r²SCAN+U predicts that indium molybdenum oxide (In2MoO5) (Pnma) has a density of 6.78 g/cm³ and an energy above competing phases of 84 meV/atom.
DFT (r2SCAN) gives copper magnesium zirconium sulfide (Cu2MgZrS4) (I-4) a density of 3.73 g/cm³, an energy above competing phases of 79 meV/atom and a cohesive energy of 4.49 eV/atom.
r²SCAN+rVV10 predicts that cobalt iridium sulfide (CoIr2S5) (P6_3/mmc) has a density of 7.71 g/cm³, an energy above competing phases of 124 meV/atom, a cohesive energy of 4.86 eV/atom and a states at Fermi level of 0.41 per eV per atom.
r²SCAN+rVV10 gives copper telluride (Cu2Te) (I4_132) (non-spin-polarized) a density of 7.71 g/cm³, a cohesive energy of 3.51 eV/atom and a states at Fermi level of 0.162 per eV per atom. Measurements on Cu2Te (hexagonal, P6/mmm) find a density of 7.41 g/cm³ (calculated (X-ray) density). Measurements on Cu2Te (phase not stated) find a cohesive energy of 3.18 eV per atom (heats of formation).
DFT (r2SCAN) predicts that strontium zinc aluminum sulfide (SrZnAl2S5) (P2_1) has a density of 2.98 g/cm³, an energy above competing phases of 57 meV/atom and a cohesive energy of 4.29 eV/atom.
r²SCAN+U+rVV10 gives lead titanium oxide (Pb3TiO4) (Pnma) a density of 8.91 g/cm³, an energy above competing phases of 41 meV/atom and a states at Fermi level of 0.08 per eV per atom.
DFT (r2SCAN) predicts that Zr2SiN4 (Cmce) has a density of 5.20 g/cm³, an energy above competing phases of 0 meV/atom and a cohesive energy of 6.66 eV/atom.
r²SCAN+rVV10 gives CuWF8 (P-1) a density of 5.01 g/cm³, an energy above competing phases of 25 meV/atom and a cohesive energy of 4.53 eV/atom.